DFT results

crystal, symmetry, case, method, remark, result
Sc2Se, P63/mmc, "(10-11) surface, 8.9 Å film", PET-OMat-S (machine-learned potential), -, surface formation energy 0.88 J m-2
SnGe4Si, #119, "(100) surface plane, 6.1 Å film, hydrogen-capped", LAK, doubtful: it includes the strain energy of another functional's geometry, surface energy γ relative to the bulk crystal and gas-phase H2 0.226 J m-2
Ti2Au, I4/mmm, "(001) surface, 16.7 Å film", DFT-r2SCAN, -, surface formation energy 2.95 J m-2
AgInSeTe, R3m, "(11-20) surface, 8.9 Å film", DFT-r2SCAN, -, ⟨dNN⟩ 2.661 Å; vertical distance between the film's topmost and bottommost nuclei 8.221 Å; min. internuclear distance 2.580 Å
K3PdH5, #127, "Sr-on-K substitution (SrK) (10-fold site), 1 in 12", DFT-r2SCAN, -, "cell parameter a 7.306 Å; c 5.791 Å; doped-site bond distance d_avg, averaged over the 10 nearest neighbours 2.763 Å; relative change in mean atomic volume -0.986 %"
Sn2GeSi3N8, #9, -, revPBE0, -, calculated electronic band gap 4.21 eV
BaIn2Te4, I422, "(100) surface, 12.7 Å film", DFT-HSE06, -, EA 3.92 eV
Hf3ZrN2, #164, "Mo-on-Zr substitution (MoZr), 1 in 6", PET-OMat-S (machine-learned potential), -, substitution energy 1.32 eV
Ag2BiAlS4, #31, -, DFT-HSE06, -, calculated widest gap in the density of states around EF 2.022 eV; calculated HOMO-LUMO energy gap ΔEHL 2.022 eV
Sn4OF6, P212121, -, BLYP, -, calculated electronic band gap 3.35 eV
Sn5Ge7, #3, "neutral Ge monovacancy (VGe) (site 2 of 4), 24-atom cell, Sn-rich", DFT-r2SCAN, -, energy of formation 1.70 eV
CaYZn4, #71, -, DFT-r2SCAN, -, cell parameter a 4.426 Å; cell parameter along the b axis 7.276 Å; c 7.659 Å